compound, system, functional, remark, O–O bond length [Å], harmonic wavenumber of the highest localised defect vibration (host immobilised) [cm-1], mean q_Bader of that O [e]
interstitial O₂ molecule in a-InGaO with In:Ga = 1:1, "charge -1, as a superoxide ion, with O bonded to Ga at 2.03 Å, Ga at 2.23 Å, and O bonded to In at 2.45 Å", r²SCAN, a learned potential made the glass, 1.312, 1199, -0.40